DFT results

When SrNbNO2 (P4/mmm, #123) is calculated with vdW-DF3-opt2, the energy relative to the Ima2 phase is 76.59 meV per atom.